| crystal | symmetry | system | theory | remark | result |
|---|---|---|---|---|---|
| Ga5N3As2 | R3m | 5 GPa | DFT-r2SCAN | without LO-TO splitting | ω_max(Γ) 667 cm^-1 |
| LaPtSb | P63mc | - | DFT-HSE06 | - | volume per atom 25.2 Å³/atom |
| LuAg2In | Fm-3m | in the ScAg2In lattice | DFT-PBEsol | - | density of states N(E) averaged over approximately EF ± 0.2 eV 0.323 states/eV per atom; ⟨vF⟩ 7.720 10⁵ m/s; ħω_p (directional average) 5.272 eV; ⟨ρλ⟩ (orientational average) 14.13 10⁻¹⁶ Ω m² |
| BiMoN3 | Cmcm | (001) in-plane biaxial strain of -1% | DFT-r2SCAN | - | strain energy 2.032 meV atom⁻¹; mean in-plane stress σ∥ (positive = tensile) -2.305 GPa |